compound	system	theory	remark	result
amorphous InGaZnO4 of low density (5.24 g/cm³)	O atom (bonded to 1 Ga and 3 Zn at 1.83 to 2.15 Å), defect-free, quenched sample 4	LAK on r²SCAN geometries	such values missed their lab check; a learned potential made the glass	¹⁷O quadrupolar coupling constant C_Q 2.95 MHz
amorphous mixed oxide of indium, gallium and zinc in the atomic proportions 1:1:4	O atom (bonded to 1 In, 1 Ga and 1 Zn; 3.22 Å from the defect) at interstitial H (charge +1; as a hydroxyl; nearest metals Zn at 2.5 Å, Zn at 2.5 Å, In at 2.6 Å, Zn at 2.7 Å and In at 2.7 Å)	LAK on r²SCAN geometries	such values missed their lab check; a learned potential made the glass; includes a lasting rearrangement of the glass	¹⁷O quadrupolar coupling constant C_Q 4.83 MHz
amorphous mixed oxide of indium, gallium and zinc in the atomic proportions 3:1:2	O atom (bonded to 3 In and 1 Ga; 3.78 Å from the defect) at interstitial H (charge -1; as H on metal; nearest metals Zn at 1.8 Å, In at 1.8 Å, Ga at 2.3 Å, Zn at 2.6 Å and In at 3.5 Å)	LAK on r²SCAN geometries	such values missed their lab check; a learned potential made the glass; usually not the lowest form at this charge	¹⁷O quadrupolar coupling constant C_Q 2.07 MHz
amorphous mixed oxide of indium, gallium and zinc in the atomic proportions 5:1:6	O atom (bonded to 1 In and 3 Zn; 3.18 Å from the defect) at an O vacancy (charge +2; the missing O was bonded to 2 In and 2 Zn; nearest metals Zn at 1.9 Å, In at 2.2 Å, In at 2.3 Å, Zn at 2.6 Å and Ga at 3.2 Å)	LAK on r²SCAN geometries	such values missed their lab check; a learned potential made the glass; the sign means little, as η is near 1	¹⁷O quadrupolar coupling constant C_Q 2.79 MHz
amorphous mixed oxide of indium, gallium and zinc in the atomic proportions 2:2:1	O atom (bonded to 1 In, 1 Ga and 2 Zn; 3.36 Å from the defect) at interstitial H (charge -1; as a hydroxyl; nearest metals In at 2.6 Å, In at 2.6 Å, In at 2.8 Å, Zn at 3.1 Å and In at 3.2 Å)	HSE06 on r²SCAN geometries	such values missed their lab check; a learned potential made the glass; metals trap two of the electrons, and in HSE06 such forms are almost never as stable as charge +1; includes a lasting rearrangement of the glass	¹⁷O quadrupolar coupling constant C_Q 3.11 MHz
amorphous In-Zn oxide (In:Zn = 1:1)	O atom (bonded to 3 In and 2 Zn; to 2 In and 2 Zn without the defect; 3.73 Å from the defect) at an O vacancy (charge 0; the missing O was bonded to 4 In; nearest metals In at 1.9 Å, In at 2.1 Å, In at 2.2 Å, In at 2.4 Å and Zn at 3.5 Å)	HSE06 on r²SCAN geometries	such values missed their lab check; a learned potential made the glass; it may ionize in a larger cell	¹⁷O quadrupolar coupling constant C_Q -2.36 MHz
amorphous mixed oxide of indium, gallium and zinc in the atomic proportions 4:1:1	O atom (bonded to 3 In; to 3 In and 1 Zn without the defect; 2.79 Å from the defect) at interstitial H (charge -1; as H on metal; nearest metals Zn at 1.6 Å, In at 1.8 Å, In at 3.0 Å, Ga at 3.2 Å and In at 3.2 Å)	HSE06 on r²SCAN geometries	such values missed their lab check; a learned potential made the glass; usually not the lowest form at this charge	¹⁷O quadrupolar coupling constant C_Q 4.75 MHz
amorphous mixed oxide of indium, gallium and zinc in the atomic proportions 1:2:1	O atom (bonded to 2 In and 1 Ga; 2.76 Å from the defect) at an O vacancy (charge 0; the missing O was bonded to 1 In, 1 Ga and 1 Zn; nearest metals Ga at 1.6 Å, Zn at 1.8 Å, In at 2.0 Å, Zn at 3.4 Å and Ga at 3.5 Å)	LAK on r²SCAN geometries	such values missed their lab check; a learned potential made the glass	¹⁷O quadrupolar coupling constant C_Q -3.35 MHz
a-InGaO (In:Ga = 1:2)	O atom (bonded to 3 Ga; 3.09 Å from the defect) at interstitial H (charge -1; as a hydroxyl; nearest metals Ga at 2.3 Å, Ga at 2.6 Å, Ga at 2.7 Å, In at 2.8 Å and Ga at 3.1 Å)	r²SCAN	such values missed their lab check; a learned potential made the glass; metals trap two of the electrons, and in HSE06 such forms are almost never as stable as charge +1; includes a lasting rearrangement of the glass	¹⁷O quadrupolar coupling constant C_Q 4.12 MHz; quadrupolar asymmetry parameter η_Q 0.35
a-InGaO (In:Ga = 3:1)	O atom (bonded to 3 In and 1 Ga; to 3 In without the defect; 3.20 Å from the defect) at an O vacancy (charge 0; the missing O was bonded to 3 In and 1 Ga; nearest metals Ga at 1.5 Å, In at 1.8 Å, In at 2.4 Å, In at 3.3 Å and Ga at 3.3 Å)	LAK on r²SCAN geometries	such values missed their lab check; a learned potential made the glass	¹⁷O quadrupolar coupling constant C_Q -2.24 MHz
amorphous mixed oxide of indium, gallium and zinc in the atomic proportions 1:1:2	O atom (bonded to 2 In and 1 Zn; 3.17 Å from the defect) at an O vacancy (charge 0; the missing O was bonded to 1 Ga and 2 Zn; nearest metals Ga at 1.5 Å, Zn at 1.6 Å, Zn at 1.7 Å, Zn at 3.2 Å and Ga at 3.3 Å)	r²SCAN	such values missed their lab check; a learned potential made the glass	¹⁷O quadrupolar coupling constant C_Q 2.90 MHz; quadrupolar asymmetry parameter η_Q 0.65
a-GaZnO (Ga:Zn = 5:1)	O atom (bonded to 3 Ga and 1 Zn; 3.23 Å from the defect) at interstitial H (charge -1; as H on metal; nearest metals Zn at 1.7 Å, Ga at 1.7 Å, Zn at 3.1 Å, Ga at 3.2 Å and Zn at 3.2 Å)	LAK on r²SCAN geometries	such values missed their lab check; a learned potential made the glass; usually not the lowest form at this charge; includes a lasting rearrangement of the glass	¹⁷O quadrupolar coupling constant C_Q -2.06 MHz
a-GaZnO (Ga:Zn = 1:1)	O atom (bonded to 2 Ga and 1 Zn at 1.85 to 2.05 Å), defect-free, quenched sample 2	r²SCAN with semicore states	such values missed their lab check; a learned potential made the glass	¹⁷O quadrupolar coupling constant C_Q 5.50 MHz
amorphous mixed oxide of indium, gallium and zinc in the atomic proportions 3:1:1	O atom (bonded to 3 In; 3.70 Å from the defect) at an O vacancy (charge 0; the missing O was bonded to 2 In and 1 Zn; nearest metals In at 1.7 Å, Zn at 1.8 Å, In at 1.9 Å, In at 3.3 Å and Zn at 3.3 Å)	LAK on r²SCAN geometries	such values missed their lab check; a learned potential made the glass; it may ionize in a larger cell; includes a lasting rearrangement of the glass	¹⁷O quadrupolar coupling constant C_Q -3.99 MHz
amorphous mixed oxide of indium, gallium and zinc in the atomic proportions 2:1:1	O atom (bonded to 1 In and 2 Ga; 3.35 Å from the defect) at an O vacancy (charge 0; the missing O was bonded to 2 Ga and 1 Zn; nearest metals Zn at 1.5 Å, Ga at 1.6 Å, Ga at 2.3 Å, Ga at 2.5 Å and Ga at 3.4 Å)	HSE06 on r²SCAN geometries	such values missed their lab check; a learned potential made the glass	¹⁷O quadrupolar coupling constant C_Q 4.07 MHz
amorphous Ga-Zn oxide (Ga:Zn = 1:5)	O atom (bonded to 1 Ga and 3 Zn; 3.58 Å from the defect) at an O vacancy (charge 0; the missing O was bonded to 1 Ga and 2 Zn; nearest metals Ga at 1.6 Å, Zn at 1.6 Å, Zn at 1.7 Å, Zn at 3.2 Å and Ga at 3.3 Å)	r²SCAN	such values missed their lab check; a learned potential made the glass	¹⁷O quadrupolar coupling constant C_Q 4.00 MHz; quadrupolar asymmetry parameter η_Q 0.55